DFT results

Task: estimate the HSE06 on r2SCAN geometries result for a Ga atom (with a share of the trapped electrons; neighbours O at 1.87, 1.89 and 1.92 Å; nearest metal Zn at 2.46 Å; 3.07 Å from the defect) at interstitial H (charge -1; as a hydroxyl; nearest metals Zn at 2.7 Å, In at 2.7 Å, Ga at 3.0 Å, Ga at 3.1 Å and In at 3.2 Å) in reduced-density amorphous InGaZnO₄ (ρ = 5.24 g cm⁻³) (remark: such values missed their lab check; a learned potential made the glass; metals trap two of the electrons, and in HSE06 such forms are almost never as stable as charge +1; includes a lasting rearrangement of the glass; the sign means little, as η is near 1).
Answer: quadrupole coupling C_Q of ⁷¹Ga 12.5 MHz and field-gradient asymmetry η 0.88

Task: estimate the LAK on r2SCAN geometries result for a Ga atom (bonded to 4 O; 2.79 Å from the defect) at an O vacancy holding two H (charge 0; as two H on metals; the missing O was bonded to 3 Ga; nearest metals Ga at 1.8 Å, Ga at 1.8 Å, Ga at 2.5 Å, Ga at 3.1 Å and Ga at 3.5 Å) in Ga₂O₃ with an amorphous structure (remark: such values missed their lab check; a learned potential made the glass).
Answer: quadrupole coupling C_Q of ⁷¹Ga -19.6 MHz